## Mn3Zn11 intermetallic (No. 71), -1% equibiaxial strain in (001)
optPBE-vdW results
magnetic moment: 0.56 μ_B/atom

## Cd3ZnTe2Se2 (No. 6), P1 ordering, 58% unlike pairs
GGA-PBEsol results
volume per atom: 29.5 Å3/atom